Computed values

* Be_W in a-WN, averaged over the different sites: PBEsol on r2SCAN geometries (remark: not checked against measurements; a learned potential made the glass; some hops differ from the host atom's; only 2 sites gave a value; sites were chosen for an easy hop of the host's atom) vacancy binding energy, Eb, with a neighbouring W vacancy (positive if attractive) 0.33 eV
* gas-phase reaction HfI4 + SiH(OSiH3)3 → HfHI3 + SiI(OSiH3)3, second reactant: a molecular model of a hydride; surface modeled: silica: ωB97M-V//ωB97X-D3(BJ) (remark: not checked against measurements; the saddle lies below the separated products; another of the model's groups binds in the highest saddle, which may lie too low) enthalpic barrier at 298 K from infinitely separated reactants along the singlet reaction path 52.4 kJ mol⁻¹
* Al₃Ti (titanium trialuminide) [I4/mmm, no. 139], O substituting for Al in an off-center position, Al 2b site, D0_22 structure: r2SCAN + defect scattering theory (remark: not checked against measurements) Δρ0,avg/c in the dilute limit 31.0 μΩ cm per at.%, a-axis residual resistivity per atomic percent in the dilute limit 27.3 μΩ cm per at.%, c-axis residual resistivity per atomic percent in the dilute limit 38.5 μΩ cm per at.%
* the gas-phase dissociation Ni(CO)3(PH3)⁺ → Ni(CO)2(PH3) + CO⁺: ωB97M-V//ωB97X-D3(BJ) (remark: not checked against measurements; the double hybrid and the other functionals disagree) E_diss at 0 K 8.05 eV
* wurtzite ZnO [P63mc], Mo on Zn's site, charge +4, no free-carrier scattering, 1e20 defects/cm³: r2SCAN + T-matrix and Boltzmann transport (remark: this method missed its lab check on dopants that give free carriers; the defect's scattering is probably a little low; the change in the bonds probably reaches beyond the atoms calculated; the longest shear waves are probably too slow; rough, as a distortion around the defect is nearly unstable) mean phonon-defect scattering rate τ⁻¹ at 0.5 THz from the force-constant perturbation VK alone 0.76 ns⁻¹, mean phonon-defect scattering rate τ⁻¹ at 1 THz from the force-constant perturbation VK alone 7.4 ns⁻¹
* polar orthorhombic ZrO₂ (space group Pca2_1) with 3.12% of the cations replaced by Ge and 3.12% by Ti, stress-free, Zr₃₀GeTiO₆₄ SQS supercell, one configuration: HSE06 (remark: not checked against measurements) bulk modulus (Voigt–Reuss–Hill average) 180 GPa, polycrystalline shear modulus in the Hill approximation 93 GPa
* hexagonal cadmium(II) selenide, substitutional titanium impurity at the cadmium site: DD-RSH-CAM (remark: this method missed its lab check on levels) E_ZPL (hole capture, initial charge 0) 1.50 eV
* Hf₀.₅Zr₀.₅O₂:Sc (Pca2₁, 6.25% cation-site substitution, 1.56% of O sites vacant for charge balance), Hf₁₅Zr₁₅Sc₂O₆₃ SQS (one configuration), (111) film, in-plane strain +2% biaxial, single domain, long axis labelled 1, polarization axis labelled 3 with its sense taken from the fluorite parent: PBEsol (remark: not checked against measurements) elastic tensor component C11 300 GPa, elastic tensor component C22 361 GPa, elastic tensor component C33 365 GPa, elastic tensor component C23 114 GPa, elastic tensor component C13 85 GPa, elastic tensor component C12 111 GPa
* a 2-atom Ag cluster on bare TiN(111), ending in Ti, lowest form found, unreacted with the surface: RPBE (remark: the same calculation in r2SCAN+rVV10 missed its lab check; the program warned about an electronic state; the slab's magnetism may be an artefact) Eb = [n E_adatom/slab − E_cluster/slab − (n − 1) E_slab]/n 0.03 eV, energy required to detach a single atom from the cluster onto the bare surface as an isolated adatom 0.06 eV, excess energy per atom relative to the bulk metal -0.51 eV, binding energy per atom relative to free atoms (positive = bound) 2.53 eV
* phosphosilicate glass with one P to eight Si (modelled as Si32P4O74), one H2O molecule, at one cell's lowest site, centred 2.42 Å from the nearest atom of the undisturbed glass, closest contact H to O 1.67 Å: rev-vdW-DF2 on r2SCAN+rVV10 geometries (remark: not checked against measurements; the glass is a bond-switching model) E(host + dissolved gas) − E(host) − E(free gas) -0.48 eV
* aqueous reaction of OH⁻ and N(CH₃)₄⁺ with Si(NHSiH₃)₂(OH)-NHSiH₃ (a model cluster for Si3N4) that breaks the Si–N bond, 3 extra explicit H2O, [preassociated etchant] = 1 M, associative alternative to the lowest-energy path found: r2SCAN-D4/SMD//B3LYP-D4 (remark: this method missed its lab check; ωB97M-V's Si-N barriers are far below those from measured etch rates) activation free energy at 25 °C (largest rise from the reactants or any earlier minimum) 57.7 kJ mol⁻¹
* AuAl₂ (gold dialuminide) [Fm-3m, no. 225], interstitial carbon atom: r2SCAN (remark: not checked against measurements) relative formation energy of C (most stable site = 0) under extreme Au-rich conditions, at which a native defect forms at no energy cost 0.00 eV, relative formation energy of C (most stable site = 0) under extreme Al-rich conditions, at which a native defect forms at no energy cost 1.19 eV, ΔEf relative to the most stable C site (midpoint chemical potentials) 0.27 eV
* H solute at the Cu(111)∥BLG coincidence-lattice interface, a single solute atom per 0.66 nm², 12:13 in-plane cell ratio, misoriented by 16.1°, graphene strained -1.5%/-1.5%: r2SCAN+rVV10 (remark: the same calculation in r2SCAN missed its lab check; an idealized interface, with no sites tried inside the graphene) effect of solute on work of separation, per solute atom, Rice-Wang (positive = cohesion-enhancing, negative = embrittling), Cu-side fracture surface carrying the solute -0.09 eV, solute-induced change in work of separation, with the solute on the Cu side after fracture -0.02 J/m^2
* wurtzite aluminium nitride [P6₃mc, no. 186], oxygen-hydrogen pair (O_N–Hᵢ), charge +1, spin 1/2, about Cs symmetry, nucleus: Al with 4 N at 1.88 to 1.90 Å, 3.96 Å from the atom with the most spin, mean of 2 alike: r2SCAN on HSE06 geometries (remark: this charge is never the stable one; the sign means little, as η is near 1) quadrupole coupling constant CQ(²⁷Al) 1.95 MHz
* EtOH adsorbed on amorphous SiO2 with 4.1 F per nm², adsorbed without dissociation, 0.69/nm²: r2SCAN+rVV10 (remark: one small patch, and a learned potential made the glass; the surface is metastable, as it has a lower form) shortest non-bonded adsorbate H to surface O distance 2.32 angstrom
* the aqueous cleavage of the Sn-O bond of Sn(OH)3-OSn(OH)3 (a cluster model of SnO2) by acid hydrolysis with H3O⁺, 3 further explicit waters, etchant at 1 mol/L, hydrolysis: r2SCAN-D4/SMD//B3LYP-D4 (remark: this method missed its lab check; includes the metal's uptake of water; the metal may hold too few waters; forms with a further bridge, which can be much lower, were left out) Gibbs free energy of the reactant complex relative to the separated reactants at 25 °C -86.2 kJ mol⁻¹, Gibbs free energy of activation for Sn–O bond cleavage at 25 °C relative to the separated reactants -39.3 kJ mol⁻¹, Gibbs free energy of the product complex relative to the separated reactants at 25 °C -73.2 kJ mol⁻¹
* reaction of gaseous W(CH₃)₆ with 2 SiH₃N(CH₃)₂(g) to give solid WSi₂, 2 CH₃NCH₂(g), 4 H₂(g) and 6 CH₃(g): ωB97M-V with measured sublimation enthalpies and rev-vdW-DF2's formation energy of the solid (remark: this method missed its lab check) ΔH(298 K) of reaction 7.90 eV
* wurtzite GaN with Zn on 8.33% of the cation sites and O on 8.33% of the anion sites, stress-free, one quasi-random Ga44Zn4N44O4 cell, single domain: LDA (remark: the same calculation in r2SCAN+rVV10 missed its lab check) d33 3.0 pm/V, d31 -1.6 pm/V, d15 -3.6 pm/V, effective piezoelectric coefficient d33,f of a clamped film along c 2.15 pm/V
* Cl_Ni at the Σ3 (111)[1-10] STGB in CsCl-type NiAl, solute on the Ni site 0.6 Å away from the interface plane, boundary area of 0.57 nm² per solute atom: r2SCAN (remark: not checked against measurements) segregation energy relative to a substitutional site in bulk NiAl (negative = favorable segregation) -1.70 eV
* Mo [Im-3m], Re on Mo's site at the top of the slip by 1/2[1-11] on (110): RPBE on r2SCAN geometries (remark: not checked against measurements) segregation energy at the site closest to the fault plane (negative = bound) -0.117 eV
* isolated O⁰–Ca⁰ atom pair, lowest-energy state found, zero impact parameter, as a function of c.m. collision energy: scalar-relativistic LDA (remark: not checked against measurements) closest-approach distance at 1 eV 1.273 angstrom, closest-approach distance at 3 eV 1.225 angstrom, closest-approach distance at 10 eV 1.106 angstrom, closest-approach distance at 30 eV 0.938 angstrom, closest-approach distance at 100 eV 0.739 angstrom, closest-approach distance at 300 eV 0.558 angstrom
* supported Ru_5 cluster on bare θ-TaN(0001), Ta-terminated, lowest-energy geometry found, no chemical reaction with the support: r2SCAN+rVV10 (remark: this method missed its lab check; a larger cell may hold a lower, longer shape; the program warned about an electronic state; the slab's magnetism may be an artefact) Eb = [n E_adatom/slab − E_cluster/slab − (n − 1) E_slab]/n -0.26 eV, energy required to detach a single atom from the cluster onto the bare surface as an isolated adatom -0.18 eV, excess energy per atom relative to the bulk metal -0.05 eV, binding energy per atom relative to free atoms (positive = bound) 6.72 eV, fragmentation energy, N → 3 + 2 atoms, both fragments adsorbed -0.25 eV
* CHCHC adsorbed on Si-terminated PtSi(011) (axes b < a < c): rev-vdW-DF2 q_Bader(ads) -1.53 e, adsorbate-induced work function change, one adsorbate per 1.58 nm² -0.26 eV, maximum harmonic vibrational wavenumber of the adsorbate 3067 cm^-1
* bare Ru(0001), reaction [C2H3O2]* + Ru(cymene)(chd) → [C2H3O2]Ru(cymene)* + chd (Ru(cymene)(chd) = (1,3-cyclohexadiene)(p-cymene)ruthenium) at a full inhibitor layer of acetic acid (bound by AcOH → C2H3O2* + ½ H2; 7.6 per nm²), 1.57 nm² cell: rev-vdW-DF2//r2SCAN+rVV10 (remark: not checked against measurements; from a constrained structure, not a true saddle; the constraint may raise the top) ΔETS (vs. separated reactants) 2.86 eV, activation energy from the adsorbed state 3.34 eV
* Si(100)-(2×1), with one H on each dimer atom, reaction Si-H* + SiCl4 → Si-SiCl3* + HCl (ligand exchange on a hydrogen-ended surface), 1.18 nm² cell: ωB97M-V//r2SCAN+rVV10 (remark: not checked against measurements) activation barrier relative to the adsorbed state 2.19 eV, relative energy of the transition state (zero = separated reactants) 1.80 eV, Ea,rev (from adsorbed products) 1.57 eV, ΔE‡_overall, largest rise from any state to a subsequent one, desorption step included 2.19 eV
* a-SiOₓ (x = 1.5, Si₄₄O₆₆ model), one H2 molecule, diffusion bottleneck of a single cell, in an Si8O6 ring, centered 2.05 Å from the closest atom of the guest-free glass, closest contact d(H–O) = 2.05 Å: r2SCAN+rVV10 (remark: the glass is a bond-switching model) hop distance over the barrier 6.5 angstrom, largest net atomic displacement in the glass network on barrier crossing 0.0 angstrom, single-hop migration barrier from the shallower site (coarser settings) 0.60 eV, energy barrier for that single jump from its lower-energy side at coarser settings 0.62 eV
* amorphous Si3N4 with 4.3 NH2 and 4.3 NH per nm², Mo(CO)6 adsorbed, 1.16 nm² cell: transition-state theory on optB88-vdW//r2SCAN+rVV10 (remark: not checked against measurements; one patch of a glass that a learned potential made; the slab has a lower form) activation energy for molecular desorption from the Arrhenius equation at 250 °C 0.51 eV, log10(k_des/s⁻¹) for molecular desorption at 150 °C 10.7, log10(k_des/s⁻¹) for molecular desorption at 250 °C 11.9, log10(k_des/s⁻¹) for molecular desorption at 350 °C 12.7
* rutile tin(IV) oxide [P4₂/mnm, no. 136], substitutional carbon impurity at the oxygen site, charge -1, spin 1/2, about C2v symmetry, nucleus: O with 3 Sn at 2.03 to 2.10 Å, 3.0 Å from the atom with the most spin, mean of 4 alike: HSE06 isotropic ¹⁷O hyperfine constant A_iso -9.48 MHz, ¹⁷O dipolar hyperfine coupling T (A∥ = a_iso + 2T) -2.37 MHz, nuclear quadrupole coupling constant of ¹⁷O 6.39 MHz, quadrupolar asymmetry parameter ηQ 0.14, atomic spin population (Voronoi partitioning) 0.016 electrons, site-projected net spin of s character (PAW sphere) 0.001 electrons
* F_O defect in melt-quenched amorphous InGaZnO₄ (quench rate: 3 K/ps), nearest neighbors of the original O atom: Ga (1.85 Å), Zn (1.97 Å), Zn (2.14 Å), In (2.21 Å), EF = EC, vs. ½F₂ and ½O₂: HSE06 (remark: a learned potential made the glass; not checked against measurements; one site in one model) E_f (q = +1) -0.65 eV
* gas-phase dissociation Ru(CO)3(PMe3) → Ru(CO)3 + PMe3: PBE0-D3(BJ)//ωB97X-D3(BJ) (remark: not checked against measurements) bond dissociation energy (BDE) at 0 K 2.23 eV
* HF-induced Si–O bond rupture in the HSQ model compound SiH(OH)₂–OSiH₃ in aqueous media, 3 extra explicit H2O, [etchant] = 1 M, associative pathway: PBE0-D3(BJ)/SMD//B3LYP-D4 (remark: this method missed its lab check; in ωB97M-V/SMD it lies below a neighboring minimum, so is no barrier from that side) Gibbs free energy of the second transition state (H transfer) relative to the separated reactants at 25 °C 37.5 kJ mol⁻¹, free energy at 25 °C of the third activated complex (cleavage of the Si-O bond) with the separated reactants taken as zero 38.5 kJ mol⁻¹
* layered hexagonal (held flat) ZnO with Mg on 50% of the cation sites, with the dopants confined to every second basal plane, stress-free, Zn24Mg24O48 cell: r2SCAN+rVV10 (remark: the same calculation in HSE06 missed its lab check) theoretical VBM–CBM gap (counting any defect levels) 1.79 eV